DFT results

formula & space group & method & VB1–VB2 splitting [eV] \\
\hline
SmCuS$_{2}$ & P2$_{1}$/c, no. 14 & r²SCAN & 0.00 \\